Computed values

Task: estimate the r²SCAN ΔSCF on r²SCAN+rVV10 geometries result for an N atom (in C4H12NSi; bonded to 2 C and Si) of the adsorbed product of the step N-H* + SiH2(NEt2)2 → N-SiH2(NEt2)* + HNEt2 on TiN(111) with a full NH adlayer extending the nitrogen sublattice (coverage 1.08 per nm²) (remark: its lab check passed, but had no case like this; an idealized termination; the product may have lower forms; the hole is probably overscreened in this small cell).
Answer: EB(N 1s) (EF = 0, calibrated to one experimental line) 399.39 eV, binding energy offset of the nitrogen 1s photoemission peak from the substrate's own peak 2.17 eV and N 1s XPS shift due to final-state effects, measured from the substrate's own peak 2.15 eV